Within BEEF-vdW, SrIn2Se4 (I422) (on the lattice of CaIn2Se4) is found to have a calculated electronic band gap of 1.7 eV.